{"formula": "amorphous-phase Ga2O3", "case": "Ga atom (bonded to 4 O at 1.84 to 1.90 Å) (the higher in coupling of 2 such), defect-free, melt-quenched sample 4", "xc": "r2SCAN", "remark": "such values missed their lab check; a learned potential made the glass; the sign means little, as η is near 1", "⁷¹Ga quadrupolar coupling constant C_Q [MHz]": 15.1, "quadrupole asymmetry parameter η": 0.96}
{"formula": "InGaZnO4 in a low-density amorphous state at 5.53 g/cm³", "case": "Ga atom (bonded to 4 O at 1.86 to 1.88 Å), defect-free, melt-quenched sample 2", "xc": "HSE06 on r²SCAN geometries", "remark": "such values missed their lab check; a learned potential made the glass", "⁷¹Ga quadrupolar coupling constant C_Q [MHz]": -16.3}
{"formula": "amorphous In-Ga-Zn oxide (In:Ga:Zn = 1:2:1)", "case": "Ga atom (bonded to 4 O at 1.81 to 1.92 Å) (the 3rd highest in coupling of 3 such), defect-free, quenched sample 2", "xc": "LAK on r²SCAN geometries", "remark": "such values missed their lab check; a learned potential made the glass; the sign means little, as η is near 1", "⁷¹Ga quadrupolar coupling constant C_Q [MHz]": -21.7}
{"formula": "amorphous In-Ga oxide (In:Ga = 1:2)", "case": "Ga atom (bonded to 5 O; to 4 O without the defect; 3.21 Å from the defect) at an O vacancy (charge 0; the missing O was bonded to 1 In and 2 Ga; nearest metals Ga at 1.6 Å, Ga at 1.8 Å, In at 2.2 Å, Ga at 3.2 Å and Ga at 3.5 Å)", "xc": "r2SCAN", "remark": "such values missed their lab check; a learned potential made the glass", "⁷¹Ga quadrupolar coupling constant C_Q [MHz]": 16.5, "quadrupole asymmetry parameter η": 0.48}
{"formula": "amorphous ternary oxide containing indium and gallium in a mole ratio of 1 to 1", "case": "Ga atom (bonded to 4 O; 3.73 Å from the defect) at an O vacancy (charge +2; the missing O was bonded to 4 In; nearest metals In at 2.1 Å, In at 2.2 Å, In at 2.5 Å, In at 2.7 Å and Ga at 3.7 Å)", "xc": "LAK on r²SCAN geometries", "remark": "such values missed their lab check; a learned potential made the glass", "⁷¹Ga quadrupolar coupling constant C_Q [MHz]": -6.9}
{"formula": "amorphous In-Ga-Zn-O (In:Ga:Zn = 1:3:2)", "case": "Ga atom (bonded to 4 O at 1.83 to 1.89 Å), defect-free, melt-quenched sample 2", "xc": "LAK on r²SCAN geometries", "remark": "such values missed their lab check; a learned potential made the glass", "⁷¹Ga quadrupolar coupling constant C_Q [MHz]": 15.7}
{"formula": "amorphous In-Ga oxide (In:Ga = 3:1)", "case": "Ga atom (bonded to 4 O; 3.70 Å from the defect) at interstitial H (charge -1; as a hydroxyl; nearest metals In at 2.6 Å, In at 2.8 Å, In at 2.8 Å, In at 2.9 Å and Ga at 3.0 Å)", "xc": "HSE06 on r²SCAN geometries", "remark": "such values missed their lab check; a learned potential made the glass; the structure isn't a minimum in HSE06; it may ionize in a larger cell; metals trap two of the electrons, and in HSE06 such forms are almost never as stable as charge +1; includes a lasting rearrangement of the glass", "⁷¹Ga quadrupolar coupling constant C_Q [MHz]": 14.6}
{"formula": "amorphous In-Ga-Zn-O (In:Ga:Zn = 2:1:1)", "case": "Ga atom (bonded to 5 O; 3.30 Å from the defect) at an O vacancy (charge 0; the missing O was bonded to 3 In; nearest metals In at 1.7 Å, In at 1.9 Å, In at 2.3 Å, In at 3.1 Å and Ga at 3.3 Å)", "xc": "LAK on r²SCAN geometries", "remark": "such values missed their lab check; a learned potential made the glass", "⁷¹Ga quadrupolar coupling constant C_Q [MHz]": 15.1}
{"formula": "amorphous In-Ga-Zn-O (In:Ga:Zn = 2:1:2)", "case": "Ga atom (bonded to 4 O; 1.81 Å from the defect) at an O vacancy (charge +2; the missing O was bonded to 1 Ga and 3 Zn; nearest metals Ga at 1.8 Å, Zn at 2.0 Å, Zn at 2.2 Å, Zn at 2.7 Å and In at 3.6 Å)", "xc": "r2SCAN", "remark": "such values missed their lab check; a learned potential made the glass", "⁷¹Ga quadrupolar coupling constant C_Q [MHz]": 17.3, "quadrupole asymmetry parameter η": 0.35}
{"formula": "amorphous ternary oxide containing gallium and zinc in a mole ratio of 1 to 2", "case": "Ga atom (bonded to 4 O; 3.96 Å from the defect) at an O vacancy holding one H (charge +1; as H on metal; the missing O was bonded to 4 Zn; nearest metals Zn at 1.8 Å, Zn at 2.0 Å, Zn at 2.5 Å, Zn at 3.0 Å and Ga at 3.0 Å)", "xc": "HSE06 on r²SCAN geometries", "remark": "such values missed their lab check; a learned potential made the glass", "⁷¹Ga quadrupolar coupling constant C_Q [MHz]": 26.5}
{"formula": "amorphous In-Ga-Zn-O (In:Ga:Zn = 4:2:3)", "case": "Ga atom (bonded to 4 O; 2.30 Å from the defect) at an O vacancy (charge +2; the missing O was bonded to 1 In, 1 Ga and 1 Zn; nearest metals Zn at 2.2 Å, In at 2.2 Å, Ga at 2.3 Å, Zn at 3.3 Å and In at 3.4 Å)", "xc": "HSE06 on r²SCAN geometries", "remark": "such values missed their lab check; a learned potential made the glass", "⁷¹Ga quadrupolar coupling constant C_Q [MHz]": 25.4}
{"formula": "amorphous In-Ga-Zn oxide (In:Ga:Zn = 1:3:6)", "case": "Ga atom (bonded to 4 O; 2.81 Å from the defect) at interstitial H (charge +1; as a hydroxyl; nearest metals Zn at 2.4 Å, Zn at 2.5 Å, Zn at 2.5 Å, Zn at 2.6 Å and Ga at 2.8 Å)", "xc": "HSE06 on r²SCAN geometries", "remark": "such values missed their lab check; a learned potential made the glass", "⁷¹Ga quadrupolar coupling constant C_Q [MHz]": 20.9}
{"formula": "amorphous ternary oxide containing indium and gallium in a mole ratio of 1 to 5", "case": "Ga atom (bonded to 4 O; to 5 O without the defect; 2.22 Å from the defect) at an O vacancy holding one H (charge +1; as H on metal; the missing O was bonded to 3 Ga; nearest metals Ga at 2.0 Å, Ga at 2.2 Å, Ga at 2.7 Å, Ga at 3.0 Å and Ga at 3.3 Å)", "xc": "LAK on r²SCAN geometries", "remark": "such values missed their lab check; a learned potential made the glass; includes a lasting rearrangement of the glass", "⁷¹Ga quadrupolar coupling constant C_Q [MHz]": -25.2}
{"formula": "amorphous In-Ga-Zn-O (In:Ga:Zn = 2:2:1)", "case": "Ga atom (bonded to 4 O; 3.01 Å from the defect) at interstitial H (charge -1; as H on metal; nearest metals In at 1.9 Å, In at 2.0 Å, Ga at 2.8 Å, Ga at 3.0 Å and In at 3.3 Å)", "xc": "r2SCAN", "remark": "such values missed their lab check; a learned potential made the glass; usually not the lowest form at this charge", "⁷¹Ga quadrupolar coupling constant C_Q [MHz]": 14.0, "quadrupole asymmetry parameter η": 0.85}
{"formula": "amorphous ternary oxide containing gallium and zinc in a mole ratio of 5 to 1", "case": "Ga atom (bonded to 4 O; 3.55 Å from the defect) at an O vacancy holding one H (charge +1; as H on metal; the missing O was bonded to 3 Ga; nearest metals Ga at 2.0 Å, Ga at 2.4 Å, Ga at 2.5 Å, Ga at 3.1 Å and Zn at 3.5 Å)", "xc": "LAK on r²SCAN geometries", "remark": "such values missed their lab check; a learned potential made the glass", "⁷¹Ga quadrupolar coupling constant C_Q [MHz]": 6.4}
{"formula": "amorphous In-Ga-Zn-O (In:Ga:Zn = 2:3:1)", "case": "Ga atom (with a share of the trapped electrons; neighbours O at 1.89, 1.90 and 1.93 Å; nearest metal In at 2.60 Å; 2.55 Å from the defect) at interstitial H (charge -1; as a hydroxyl; nearest metals Ga at 2.5 Å, In at 2.5 Å, Ga at 2.6 Å, Ga at 3.0 Å and Ga at 3.0 Å)", "xc": "r2SCAN", "remark": "such values missed their lab check; a learned potential made the glass; it may ionize in a larger cell; metals trap two of the electrons, and in HSE06 such forms are almost never as stable as charge +1", "⁷¹Ga quadrupolar coupling constant C_Q [MHz]": 27.6, "quadrupole asymmetry parameter η": 0.09}